Calculated properties

Task: estimate the PET-OMat-S (machine-learned potential) result for Y2RuZnC in P4/mmm (-1% equibiaxial strain in (100)).
Answer: strain-induced change in total energy 3.803 meV/atom and mean biaxial stress (tension positive) -3.273 GPa

Task: estimate the r²SCAN+rVV10 result for C8H32B6CrO2 in P21/c (4.5 GPa) (remark: not the ground state; doubtful: the run may have ended in a false, metastable or unconverged electronic or spin state).
Answer: computed band gap 1.74 eV

Task: estimate the r2SCAN meta-GGA result for KYO2 in P63/mmc.
Answer: V/N 16.0 A^3/atom

Q: What does r2SCAN meta-GGA give for ZrTaCSn in P63mc?
A: The density of states within about 0.4 eV of the Fermi energy is 0.444 states/eV per atom.